## CaZn2Sb2 in P-3m1
r2SCAN results
net magnetic moment μ: 0.0 μ_B/atom

## CeMgN2 in R-3m
r2SCAN results
net magnetic moment μ: 0.0 μ_B/atom

## ZrMoBe4 in F-43m
r2SCAN results
net magnetic moment μ: 0.2 μ_B/atom

## NbV4C4 in I4/m
r2SCAN results
net magnetic moment μ: 0.0 μ_B/atom

## NaRu2As2 in I4/mmm
r2SCAN+rVV10 results
net magnetic moment μ: 0.0 μ_B/atom

## Cu2MgTcO4 in C2/c
r2SCAN results
net magnetic moment μ: 0.0 μ_B/atom

## Th2CN in R-3m
r2SCAN results
net magnetic moment μ: 0.0 μ_B/atom

## Ta2Os in I4/mmm
PBE results
net magnetic moment μ: 0.0 μ_B/atom

## WNi2B2 in Cmmm
r2SCAN results
net magnetic moment μ: 0.0 μ_B/atom

## CsTiCl3 in P63/mmc
r2SCAN+rVV10 results
net magnetic moment μ: 0.0 μ_B/atom

## YU2S2 in R-3m
r2SCAN results
remark: the magnetic order is undecided
net magnetic moment μ: 0.0 μ_B/atom

## Co2PO4 in I-42d
r2SCAN results
net magnetic moment μ: 0.7 μ_B/atom

## K4Os2TaNbO12 in I41/amd
r2SCAN+rVV10 results
net magnetic moment μ: 0.0 μ_B/atom

## RbLiH2 in P4/nmm
PBE results
net magnetic moment μ: 0.0 μ_B/atom

## MnCr3S6 in R3
r2SCAN results
net magnetic moment μ: 1.3 μ_B/atom

## YBeC in P4/nmm
r2SCAN results
net magnetic moment μ: 0.0 μ_B/atom

## Cu2FeI4 in I-42m
r2SCAN+rVV10 results
net magnetic moment μ: 0.0 μ_B/atom

## HfWCo in Imma
r2SCAN results
net magnetic moment μ: 0.0 μ_B/atom

## KAgPdI6 in P-31c
r2SCAN+rVV10 results
net magnetic moment μ: 0.0 μ_B/atom

## RbZnAs in P63/mmc
HSEsol results
net magnetic moment μ: 0.0 μ_B/atom

## Bi2NBr2F in Pm
r2SCAN+rVV10 results
net magnetic moment μ: 0.0 μ_B/atom

## V2N in Pmmn
r2SCAN+D3 results
net magnetic moment μ: 0.0 μ_B/atom

## vacancy-ordered double perovskite Cs2ZrBr6
rev-vdW-DF2 results
net magnetic moment μ: 0.0 μ_B/atom

## Ta4PtB2 in Cmmm
PBE results
net magnetic moment μ: 0.0 μ_B/atom

## SrAcCuH6 in I4mm
r2SCANh results
net magnetic moment μ: 0.0 μ_B/atom

## SrSb in Pmmn
r2SCAN results
net magnetic moment μ: 0.0 μ_B/atom

## BaZnSiO4 in P63
PBE results
net magnetic moment μ: 0.0 μ_B/atom

## Ba4S3Cl2 in C2/m
r2SCAN results
net magnetic moment μ: 0.0 μ_B/atom

## Co3Ni in Pnma
r2SCAN results
net magnetic moment μ: 1.5 μ_B/atom

## Rb2CoSe2F in P-3m1
r2SCAN+rVV10 results
net magnetic moment μ: 0.0 μ_B/atom

## NaCoF3 in Pnma
r2SCAN+U results
net magnetic moment μ: 0.0 μ_B/atom

## Zn2B2O5 in C2/c
r2SCAN results
net magnetic moment μ: 0.0 μ_B/atom